Calculated properties

Crystal  Case  Functional  Remark  Trap level E<sub>t</sub>(+4/+3) above E<sub>V</sub> of monoclinic HfO<sub>2</sub> [eV]  Trap level E<sub>t</sub>(+3/+2) above E<sub>V</sub> of monoclinic HfO<sub>2</sub> [eV]
near-interfacial V_O defect containing 2 added H atoms, m-HfO<sub>2</sub>(001) on a-SiO<sub>2</sub>  0.5 Å inside the m-HfO<sub>2</sub> layer, measured from interface 2  r2SCAN  one site in one model; a metastable level in HSE06; the passivant doesn't stay bonded at the defect; a nearby site is lower; a lower state of another sort isn't counted; includes a wider rearrangement of the stack; the same calculation in HSE06 missed its lab check  2.10  0.71